{"compound": "diamond (Fd-3m) with Bi on 0.781% of the C sites (1.4×10²¹ cm⁻³)", "system": "periodic array of neutral dopants, at the undoped r2SCAN lattice", "method": "r2SCAN", "remark": "not checked against measurements", "calculated strain-only band gap change ΔEg on doping [eV]": -0.067}
{"compound": "SiH3I adsorbed on the (010) surface of ScSi with mixed Sc/Si termination (lattice parameters c < a < b)", "method": "r2SCAN+rVV10//rev-vdW-DF2", "remark": "the same calculation in rev-vdW-DF2 missed its lab check; a pose with a barely broken bond is lower; some starts fell apart, so it may be short-lived", "adsorption energy (negative values indicate binding) [eV]": -1.92, "formation energy relative to SiH4(g), HI(g) and H2(g) [eV]": -2.62}